r²SCAN+rVV10//rev-vdW-DF2 predicts that the reaction TiCpCl* → TiCl* + (Cp)* on Si/Ti-terminated C54-TiSi2(131) (axes a < b < c) (remark: the same calculation in rev-vdW-DF2 missed its lab check; the saddle has no imaginary mode on a rigid slab; the surface itself rearranges; DFT didn't follow the whole path) has an activation barrier from the adsorbed reactant of 1.42 eV.
optB88-vdW//rev-vdW-DF2 gives the decomposition of chemisorbed or physisorbed C2H5 to surface-bound C2H4 and H on Hf/N-terminated HfN(100) (remark: the same calculation in rev-vdW-DF2 missed its lab check) an activation barrier from the adsorbed reactant of 1.09 eV.
rev-vdW-DF2 predicts that the reaction CH3OH* → CH3* + OH* on Rh(111) precovered with 2.5 Me-amd per nm² (1.57 nm² cell, Me-amd: N,N'-dimethylacetamidinate) (remark: this method missed its lab check on clean surfaces' barriers; the barrier may be too high, as the path starts above the reactants' lowest state) has an activation barrier from the adsorbed reactant of 1.93 eV, a reverse activation barrier from the separately adsorbed products of 2.04 eV and an energy of the transition state relative to the gas-phase reactant of 1.19 eV.
r²SCAN+rVV10//rev-vdW-DF2 predicts that the reaction H2* → 2 H* on Mo(321) precovered with 3.0 (CH3)3CN per nm² (1.67 nm² cell) (remark: the same calculation in rev-vdW-DF2 missed its lab check on clean surfaces' barriers; the layer rearranges into a higher form than its reference, and a lower one may exist; an adsorbed state may be short-lived; it may split as it lands; the layer has a lower arrangement that the search missed; the search may have missed a lower arrangement of the layer; the top lies below the separated reactants or products) has an activation barrier from the adsorbed reactant of -0.01 eV.
rev-vdW-DF2 predicts that AlH2* → AlH* + H* on the Al-terminated NiAl(100) surface (remark: this method missed its lab check) has an activation barrier from the adsorbed reactant of 0.29 eV.
optB88-vdW//rev-vdW-DF2 predicts that CH2CHCH2(ads) → CH2CCH2(ads) + H(ads) on Ni-terminated δ-Ni2Si(100) (axes b < a < c), Cl-precovered at 1.9 nm⁻² (1.05 nm² cell) (remark: the same calculation in rev-vdW-DF2 missed its lab check on clean surfaces' barriers) has an activation barrier from the adsorbed reactant of 1.36 eV and an energy of the transition state less that on the clean surface, both relative to the gas of 0.07 eV.
optB88-vdW//rev-vdW-DF2 predicts that the loss of one O atom from adsorbed CH3C(N)NCH2O to the Cu(111) surface, leaving CH3C(N)NCH2* and O* (remark: the same calculation in rev-vdW-DF2 missed its lab check) has an activation barrier from the adsorbed reactant of 0.61 eV.
r²SCAN+rVV10//rev-vdW-DF2 predicts that the reaction SiH2Cl2* → SiHCl2* + H* on Si-terminated Mo3Si(110) precovered with 3.0 CO per nm² (1.35 nm² cell) (remark: the same calculation in rev-vdW-DF2 missed its lab check on clean surfaces' barriers; an adsorbed state may be short-lived; it may split as it lands; the top lies below the separated reactants or products) has an activation barrier from the adsorbed reactant of 0.14 eV.
RPBE//rev-vdW-DF2 predicts that the reaction CH3CH(CH3)NC(CH2)NCH(CH3)CH3* → CH3CH(CH3)NC(CH)NCH(CH3)CH3* + H* on Co/Si-terminated CoSi2(110) has an activation barrier from the adsorbed reactant of 0.78 eV.
optB88-vdW//rev-vdW-DF2 gives the reaction H2* → 2 H* on Si-terminated Mo5Si3(110) (remark: the same calculation in rev-vdW-DF2 missed its lab check; the path may rise further; probably too high; only an estimate, as no saddle converged) an activation barrier from the adsorbed reactant of 0.17 eV and an energy of the transition state relative to the gas-phase reactant of 0.10 eV.
RPBE//rev-vdW-DF2 gives the reaction CH3CH(CH3)OH* → CH3C(CH3)OH* + H* on Ru(0001) precovered with 11.8 F per nm² (1.02 nm² cell) (remark: the barrier may be too high, as the path starts above the reactants' lowest state; the barrier may be too low, as DFT didn't follow the whole path) an activation barrier from the adsorbed reactant of 1.47 eV.
optB88-vdW//rev-vdW-DF2 gives CH3CHCHC(ads) → CH2CHCHC(ads) + H(ads) on tetragonal MoSi2(110) (Mo/Si termination) (remark: the same calculation in rev-vdW-DF2 missed its lab check) an activation barrier from the adsorbed reactant of 1.16 eV.
rev-vdW-DF2 predicts that the reaction Pt(CH2CHCH2)2* → Pt(CH2CHCH2)* + CH2CHCH2* on Pt(111) (remark: this method missed its lab check) has an activation barrier from the adsorbed reactant of 0.52 eV and an energy of the transition state relative to the gas-phase reactant of -2.74 eV.
r²SCAN+rVV10//rev-vdW-DF2 gives the reaction BHOC(CF3)(CHC(CF3)(O))* → hfac* + BH* on Ir(100) (hfac: hexafluoroacetylacetonate) (remark: the same calculation in rev-vdW-DF2 missed its lab check) an activation barrier from the adsorbed reactant of 0.63 eV.
r²SCAN+rVV10//rev-vdW-DF2 predicts that the reaction cyclo[CH(SiH3)CHCHCHCH]* → cyclo[CH(SiH2)CHCHCHCH]* + H* on Si-terminated ZrSi2(021) (axes c < a < b) (remark: the same calculation in rev-vdW-DF2 missed its lab check; the barrier may be too low, as DFT didn't follow the whole path) has an activation barrier from the adsorbed reactant of 0.62 eV and an energy of the transition state relative to the gas-phase reactant of -0.92 eV.
RPBE//rev-vdW-DF2 gives NO* → N* + O* on Al/Ru-terminated RuAl(110) an activation barrier from the adsorbed reactant of 0.66 eV.
rev-vdW-DF2 gives CH3CCHCCH3* → CH3CCHCCH2* + H* on the Al-terminated Ni2Al3(10-11) surface (remark: this method missed its lab check) an activation barrier from the adsorbed reactant of 1.08 eV.
optB88-vdW//rev-vdW-DF2 gives AlH(CH3)2* → AlH(CH3)* + CH3* on Al/Ir-terminated IrAl(110) with 15.6 Ir/nm² preadsorbed (1.02 nm² cell) (remark: the same calculation in rev-vdW-DF2 missed its lab check on clean surfaces' barriers; a bond is so stretched that an adsorbate may be little more than its pieces; a pose with a barely broken bond is lower; an adsorbed state may be short-lived; it may split as it lands; further bonds break past the saddle) an activation barrier from the adsorbed reactant of 0.45 eV.
RPBE//rev-vdW-DF2 gives Co(CO)3(NO)* → Co(CO)2(NO)* + CO* over CoAl(110) terminated by Al and Co, C2H5 precoverage 3.3 nm⁻² (0.91 nm² cell) (remark: the saddle has no imaginary mode on a rigid slab; further bonds break past the saddle) an activation barrier from the adsorbed reactant of 0.28 eV and an energy of the transition state relative to the gas-phase reactant of -0.75 eV.
RPBE//rev-vdW-DF2 gives the reaction Al(acac)(CH3)2* → Al(CH3)2* + acac* on Al/Cu-terminated η2-CuAl(001) (axes b < c < a) (acac: acetylacetonate) (remark: only an estimate, as no saddle converged) an activation barrier from the adsorbed reactant of 1.17 eV and an energy of the transition state relative to the gas-phase reactant of 0.85 eV.
r²SCAN+rVV10//rev-vdW-DF2 predicts that the reaction Sc(Me-amd)3* → Sc(CH3NC(CH3)NCH2)(Me-amd)2* + H* on Al/Sc-terminated Al3Sc(111) precovered with 6.9 CH3 per nm² (2.03 nm² cell, Me-amd: N,N'-dimethylacetamidinate) (remark: the same calculation in rev-vdW-DF2 missed its lab check on clean surfaces' barriers) has an activation barrier from the adsorbed reactant of 1.61 eV and an energy of the transition state relative to the gas-phase reactant of 0.68 eV.
RPBE//rev-vdW-DF2 predicts that the reaction Al(N(CH3)2)2Cl* → Al(N(CH3)2)Cl* + N(CH3)2* on Al/Cu-terminated θ-CuAl2(101) has an activation barrier from the adsorbed reactant of 0.52 eV and an energy of the transition state relative to the gas-phase reactant of -0.39 eV.
r²SCAN+rVV10//rev-vdW-DF2 gives the reaction SiHCl3* → SiHCl2* + Cl* on Si-terminated NbSi2(10-12) precovered with 16.3 F per nm² (1.53 nm² cell) (remark: the same calculation in rev-vdW-DF2 missed its lab check on clean surfaces' barriers; the surface itself rearranges; the layer has a lower arrangement that the search missed; the barrier may be too high, as the path starts above the reactants' lowest state; the layer rearranges into a higher form than its reference, and a lower one may exist; may include a further rebuilding of the surface) an activation barrier from the adsorbed reactant of 4.46 eV.
RPBE//rev-vdW-DF2 gives the reaction SiF* → F* + Si* on Si-terminated tetragonal WSi2(112) precovered with 12.1 O per nm² (1.24 nm² cell) (remark: the surface itself rearranges; the layer rearranges into a higher form than its reference, and a lower one may exist; an adsorbed state may be short-lived; may include a further rebuilding of the surface) an activation barrier from the adsorbed reactant of 0.59 eV.
rev-vdW-DF2 gives the surface step SiCl2OC(CH3)(CHC(CH3)(O))* → acac* + SiCl2* on the Sc/Si-terminated ScSi(010) surface (axes c < a < b) (acac: acetylacetonate) (remark: this method missed its lab check; the barrier may be too low, as DFT didn't follow the whole path) an activation barrier from the adsorbed reactant of 0.81 eV.
optB88-vdW//rev-vdW-DF2 gives the reaction Al(iPr-amd)(CH3)* → Al(CH3)* + iPr-amd* on Co(0001) (iPr-amd: N,N'-diisopropylacetamidinate) (remark: the same calculation in rev-vdW-DF2 missed its lab check) an activation barrier from the adsorbed reactant of 0.57 eV.
optB88-vdW//rev-vdW-DF2 gives the CoH(PF3)4* → CoH(PF3)3* + PF3* step on a mixed Co/Si-terminated CoSi(100) slab carrying 6.4 co-adsorbed Cl per nm² (1.56 nm² cell) (remark: the same calculation in rev-vdW-DF2 missed its lab check on clean surfaces' barriers) an activation barrier from the adsorbed reactant of 1.20 eV and an energy of the transition state relative to the gas-phase reactant of 0.46 eV.